1. Sr3Mg2CdZn3Sb6 (space group Cm): r²SCAN calculated minimum direct energy gap 0.23 eV